compound  symmetry  case  method  remark  ΔE$_{sub}$ [eV]
Cu3AsS4  I-42m  Sn substituting for Cu (site 1 of 2), 1 in 12  GGA-PBEsol  -  0.9
ordered GaTe$_{0.25}$S$_{0.75}$  #8  P-on-S substitution (PS) (site 1 of 3), site fraction 1/12  PET-OMat-S (machine-learned potential)  doubtful: it includes the strain energy of another functional's geometry  1.2
Ba$_3$Sc$_2$ZrO$_9$  #164  Ti-on-Sc substitution (TiSc), site fraction 1/4  HSE06 hybrid DFT  doubtful: it includes the strain energy of another functional's geometry  -3.2
laitakarite (Bi$_4$Se$_3$)  -  vanadium-on-Bi substitution (3-fold site), site fraction 1/16  DFT-LDA  doubtful: it includes the strain energy of another functional's geometry  2.5
NbCo$_2$Al$_3$  #123  Cd-on-Al substitution (CdAl) (8-fold site), site fraction 1/12  DFT-LDA  doubtful: it includes the strain energy of another functional's geometry  2.3
TaIr  #51  Sc-on-Ta substitution (ScTa) (site 2 of 2), site fraction 1/12  HSE06 hybrid DFT  -  -0.2
ordered Zr$_{0.2}$Ti$_{0.8}$  #12  W-on-Ti substitution (WTi), site fraction 1/24  r2SCAN meta-GGA  -  0.6
NbNiAl$_2$  #123  Si-on-Al substitution (SiAl), site fraction 1/16  rVV10  doubtful: it includes the strain energy of another functional's geometry  0.5
Zr2RhPt3Si4  P-4m2  W substituting for Zr, 1 in 8  r2SCAN meta-GGA  -  4.3
MgCN$_2$  #166  Mn-on-Mg substitution (MnMg), site fraction 1/8  HSE06 hybrid DFT  doubtful: it includes the strain energy of another functional's geometry  1.4
Sr$_2$GeO$_4$  #14  In-on-Sr substitution (InSr) (8-fold site), site fraction 1/8  HSE06 hybrid DFT  -  5.5
Mg2AuZn3  R-3m  Cd substituting for Mg, 1 in 8  r2SCAN meta-GGA  -  0.5
α2-Ti$_3$Al  -  Pd-on-Al substitution (PdAl), site fraction 1/6  DFT-LDA  -  0.4
HfTaSnSe6  P3m1  Bi substituting for Sn, 1 in 4  r2SCAN+D3(BJ)  -  1.2
Fr$_2$ZnF$_4$  #139  S-on-F substitution (SF) (next to 1 Zn), site fraction 1/20  GAM  doubtful: it includes the strain energy of another functional's geometry  5.4
InGa$_5$P$_3$As$_3$  #25  Sn-on-As substitution (SnAs) (site 1 of 2), site fraction 1/6  r2SCAN+D3(BJ)-ATM  -  1.9